First-principles data

(010) gallium tantalate surface (Pna21, #33), slab thickness = 9.3 Å | GGA-PBEsol | ionization energy 8.04 eV
Si3Yb (I4/mmm, #139), neutral hydrogen in an interstitial position (H_i), periodic cell with 64 atoms | SG4 | average DOS within approximately ±0.4 eV of the Fermi level 0.330 states/eV per atom
Al2As4BGa (R3m, #160), germanium atom occupying a gallium lattice site (Ge_Ga), 1 out of 4 | r2SCAN meta-GGA (remark: doubtful) | substitution energy 1.60 eV
(110) BeOsSi surface (I4mm, #107), slab thickness = 10.5 Å | SG4 | vacuum work function 4.57 eV
Nb4RuTa5 (P4/mmm, #123) | PET-MAD-S 1.6 (machine-learned potential) (remark: without LO-TO splitting) | highest-frequency Γ mode without LO–TO splitting 199 cm^-1
AuSc4Se3 (P2/c, #13) | GGA-PBEsol | volume 20.0 Å3/atom
(100) Ga4Y surface (Imma, #74), slab thickness = 6.6 Å | HSE06 hybrid DFT (remark: doubtful) | average DOS within approximately ±0.2 eV of the Fermi level 0.251 states/eV per atom
In3PdSc4, film, in (110) orientation,, thickness: approx. 9 Å, indexing: ordered cell, substitution: Ga for outermost In | HSE06 hybrid DFT | vacuum work function 3.59 eV
PtTe4Ti (P-3m1, #164), neutral tellurium vacancy (V_Te) (next to 3 Pt), relative to the pure elements, supercell of 24 atoms | PET-OMAD-S (machine-learned potential) (remark: doubtful: it includes the strain energy of another functional's geometry) | defect formation energy 1.79 eV
C2NiPu (Amm2, #38) | HSE06 hybrid DFT | magnetic moment per atom 1.33 μB per atom
c-Zr3N4 (I-43d), Y substituting for Zr, 1 in 12 | r2SCAN+SOC | calculated widest band gap in the vicinity of the Fermi level 1.121 eV | calculated ε(lowest unoccupied) − ε(highest occupied) 0.000 eV; vs lab value: undoped Zr3N4 (cubic Th3P4 type, I-43d): band gap 1.6 eV (direct; spectroscopy combined with theory, soft X-ray spectroscopy)
BGa2LaRu2 (P4/mmm, #123), lithium atom occupying a gallium lattice site (Li_Ga), 1 out of 8 | GGA-PBEsol | substitution energy 1.44 eV
CaITeTl (R3m, #160), neutral calcium vacancy (V_Ca), periodic cell with 28 atoms | r2SCAN+rVV10 | avg. 1NN radial relaxation around the defect (+ outward, − inward) 0.027 Å | maximum change in position of a host atom 0.159 Å
Ge7S2Te5 (Cm), neutral S-on-Te antisite (site 1 of 5), 56-atom cell, from the pure elements | HSE06 hybrid DFT (remark: doubtful: it includes the strain energy of another functional's geometry) | defect formation energy -0.06 eV
AlAs2Ga2InP2 (Fmm2, #42) | WC (remark: doubtful: it includes the strain energy of another functional's geometry) | mixing enthalpy with respect to Fmm2 Ga3AlP2As2 and Fmm2 In3AlP2As2 8.482 meV atom⁻¹
YFeGe (I4/mmm), (100) surface, 6.0 Å film | r2SCAN meta-GGA (remark: doubtful: it includes the strain energy of another functional's geometry) | surface energy 1.44 J/m²
AlGe2Pt7 (I4/mmm, #139), tin atom occupying a germanium lattice site (Sn_Ge), 1 out of 6 | r2SCAN meta-GGA | length of lattice vector a 3.973 Å | unit cell dimension c 20.48 Å | mean dopant-site bond length (CN = 8) 2.677 Å | relative variation of the volume per atom 1.990 %
As2Ga3InP2 (Pmm2, #25), neutral hydrogen in an interstitial position (H_i), periodic cell with 32 atoms | HSE06 hybrid DFT | calculated widest band gap in the vicinity of the Fermi level 1.188 eV | calculated ε(lowest unoccupied) − ε(highest occupied) 0.000 eV
Co5Fe2Ni3 (P3m1, #156) | MACE-MPA-0 (machine-learned potential) | C44 45.86 GPa | Hill-averaged Poisson ratio 0.342
(0001) GeSn surface (P63/mmc, #194), H-passivated thin film, t = 14.1 Å | r2SCAN+SOC | vacuum work function 4.37 eV
(0001) Al4CoNi2 surface (R-3m, #166), slab thickness = 6.5 Å | GGA-PBEsol | vacuum work function 4.50 eV
Bi2CuRb5 (R-3m, #166) | GGA-PBEsol (remark: doubtful: the gap is so narrow that the bands may be inverted) | CBM effective mass 0.12 mₑ
BaIrRhP2 (I-4m2), neutral Ba vacancy, 25-atom cell | r2SCAN meta-GGA | avg. 1NN radial relaxation around the defect (+ outward, − inward) -0.034 Å | maximum change in position of a host atom 0.232 Å
Al3Cu3Ti2 (Pmmm, #47), neutral antisite titanium on the aluminum sublattice (Ti_Al) (site 1 of 3), relative to the pure elements, supercell of 32 atoms | SevenNet-l3i5 (machine-learned potential) | defect formation energy 0.76 eV
(100) CdK2S4Sn surface (I-4, #82), slab thickness = 10.9 Å | HSE06 hybrid DFT | calculated VBM–CBM gap 2.90 eV; vs lab value: bulk CdK2S4Sn (monoclinic): band gap 2.2 eV
Y5Rh2Pd (Fmmm), neutral Y-on-Rh antisite, 32-atom cell | GGA-PBEsol (remark: doubtful: it relaxed to a cell whose proportions differ from the given one's by over 8%) | average DOS within approximately ±0.4 eV of the Fermi level 1.006 states/eV per atom
Ge3Sn (P3m1, #156) | r2SCAN+rVV10 | average DOS within approximately ±0.4 eV of the Fermi level 0.163 states/eV per atom
Au3MgZr2, film, in (101) orientation,, t_film ≈ 12 Å, surface ∥ parent {301}_tet | HSE06 hybrid DFT | vacuum work function 3.90 eV
Sn2PtS6 (C2/m) | r2SCAN+D3(BJ) | length of lattice vector a 13.12 Å | lattice parameter b 3.623 Å | unit cell dimension c 8.419 Å | volumetric mass density 5.338 g/cm^3 | mean distance to the closest neighbouring atom 2.463 Å | conventional-cell β 103.7 °
CaSc2Zn9 (C2/m), (100) surface, 4.3 Å film | SG4 | vacuum work function 3.76 eV
B3CCr8 (P422, #89) | SevenNet-l3i5 (machine-learned potential) | ΔEf -0.35 eV/atom
CoMo2Ni (I4/mmm, #139), neutral antisite molybdenum on the cobalt sublattice (Mo_Co), periodic cell with 32 atoms | HSE06 hybrid DFT (remark: doubtful) | net spin magnetisation per cell 7.89 Bohr magnetons